Simulation summary

NaAl(CO3)2 [R-3, no. 148]; r2SCAN meta-GGA; weighted surface energy of the Wulff shape 0.60 J/m^2; fractional area of the dominant set of symmetry-equivalent faces on the Wulff polyhedron 74 %; flatness of the minimum-surface-energy crystal shape 1.5; elongation of the Wulff shape 1; sphericity of the equilibrium crystal shape 0.86; formation energy of a 5-nanometer particle -2.035 eV atom⁻¹
Ti3Hg2C2 [R-3m, no. 166]; r2SCAN meta-GGA; weighted surface energy of the Wulff shape 1.29 J/m^2; fractional area of the dominant set of symmetry-equivalent faces on the Wulff polyhedron 33 %; flatness of the minimum-surface-energy crystal shape 1.58; elongation of the Wulff shape 1; sphericity of the equilibrium crystal shape 0.84; formation energy of a 5-nanometer particle -0.541 eV atom⁻¹
lanthanum oxybromide [P4/nmm, no. 129], face: (0 0 1); r2SCAN meta-GGA; weighted surface energy of the Wulff shape 0.22 J/m^2; fractional area of the dominant set of symmetry-equivalent faces on the Wulff polyhedron 79 %; flatness of the minimum-surface-energy crystal shape 8.03; elongation of the Wulff shape 1; area fraction of {001} facets in the Wulff shape 79 %
calcium peroxide [C2/c, no. 15]; r2SCAN meta-GGA; weighted surface energy of the Wulff shape 0.68 J/m^2; fractional area of the dominant set of symmetry-equivalent faces on the Wulff polyhedron 61 %; flatness of the minimum-surface-energy crystal shape 1.27; elongation of the Wulff shape 1.03; sphericity of the equilibrium crystal shape 0.80; formation energy of a 5-nanometer particle -2.076 eV atom⁻¹
KBaMgF5 [P4/nmm]; r2SCAN meta-GGA; weighted surface energy of the Wulff shape 0.38 J/m^2; fractional area of the dominant set of symmetry-equivalent faces on the Wulff polyhedron 49 %; flatness of the minimum-surface-energy crystal shape 2.17; elongation of the Wulff shape 1; sphericity of the equilibrium crystal shape 0.80; formation energy of a 5-nanometer particle -3.723 eV atom⁻¹
UAsSe [P4/nmm, no. 129]; r2SCAN meta-GGA; weighted surface energy of the Wulff shape 0.63 J/m^2; fractional area of the dominant set of symmetry-equivalent faces on the Wulff polyhedron 43 %; flatness of the minimum-surface-energy crystal shape 1.88; elongation of the Wulff shape 1; sphericity of the equilibrium crystal shape 0.86; formation energy of a 5-nanometer particle -1.209 eV atom⁻¹
NpOSe [P4/nmm, no. 129]; r2SCAN meta-GGA; weighted surface energy of the Wulff shape 0.60 J/m^2; fractional area of the dominant set of symmetry-equivalent faces on the Wulff polyhedron 62 %; elongation of the Wulff shape 1
Ni6SnTe2 [I4mm, no. 107]; r2SCAN meta-GGA; weighted surface energy of the Wulff shape 0.71 J/m^2; fractional area of the dominant set of symmetry-equivalent faces on the Wulff polyhedron 57 %; flatness of the minimum-surface-energy crystal shape 2.88; elongation of the Wulff shape 1; sphericity of the equilibrium crystal shape 0.77; formation energy of a 5-nanometer particle -0.041 eV atom⁻¹
Mg3Rh8Tl4Sn3 [P4/mmm, no. 123]; r2SCAN meta-GGA; weighted surface energy of the Wulff shape 0.73 J/m^2; fractional area of the dominant set of symmetry-equivalent faces on the Wulff polyhedron 57 %; flatness of the minimum-surface-energy crystal shape 2.79; elongation of the Wulff shape 1; sphericity of the equilibrium crystal shape 0.76; formation energy of a 5-nanometer particle -0.298 eV atom⁻¹
Y2UO6 [P-3m1, no. 164]; r2SCAN meta-GGA; weighted surface energy of the Wulff shape 0.91 J/m^2; fractional area of the dominant set of symmetry-equivalent faces on the Wulff polyhedron 86 %; flatness of the minimum-surface-energy crystal shape 1; elongation of the Wulff shape 1.29; sphericity of the equilibrium crystal shape 0.83; formation energy of a 5-nanometer particle -3.614 eV atom⁻¹
lithium niobite (LiNbO2); r2SCAN meta-GGA; weighted surface energy of the Wulff shape 1.60 J/m^2; fractional area of the dominant set of symmetry-equivalent faces on the Wulff polyhedron 40 %; flatness of the minimum-surface-energy crystal shape 1.5; elongation of the Wulff shape 1; sphericity of the equilibrium crystal shape 0.87; formation energy of a 5-nanometer particle -2.476 eV atom⁻¹
ScTiSb [Cmcm, no. 63]; r2SCAN+rVV10; weighted surface energy of the Wulff shape 1.07 J/m^2; fractional area of the dominant set of symmetry-equivalent faces on the Wulff polyhedron 41 %; flatness of the minimum-surface-energy crystal shape 1.75; elongation of the Wulff shape 1; formation energy of a 5-nanometer particle -0.580 eV atom⁻¹
Ta3S2 [Aem2, no. 39]; r2SCAN meta-GGA; weighted surface energy of the Wulff shape 0.47 J/m^2; fractional area of the dominant set of symmetry-equivalent faces on the Wulff polyhedron 71 %; flatness of the minimum-surface-energy crystal shape 3.88; elongation of the Wulff shape 1.89; sphericity of the equilibrium crystal shape 0.58; formation energy of a 5-nanometer particle -0.768 eV atom⁻¹